Computed values

crystal, space group, system, theory, result
TiAgAl2, P4/mmm, "Ti(Ag)[0], 32 atoms per supercell", rVV10, density of electronic states g(E) within roughly 0.4 eV on either side of the Fermi level 0.618 states/eV per atom
Y3Ag3Al8, C2/m, "Ge(Al) (5-fold site), substitution level 1/16", r²SCAN, lattice parameter a 13.37 Å; b lattice parameter 9.814 Å; cell parameter along the c axis 4.356 Å; mean dopant-site bond length (CN = 5) 2.670 Å; per-atom volume change ΔV/V0 -0.147 %
TiTa3Co8, P-4m2, "Sc(Ta) (next to 12 Co and 4 Ta), substitution level 1/6", GGA-PBEsol, density of electronic states g(E) within roughly 0.4 eV on either side of the Fermi level 1.373 states/eV per atom; spin polarisation near the Fermi level -11.86 %; total spin moment ms of the cell 5.153 μ_B; largest local spin magnetic moment μ_spin 0.375 μ_B
Cd2ZnTe3(010) surface, Cc, d_slab = 6.7 Å, HSE, E_vac − E_VBM 5.8 eV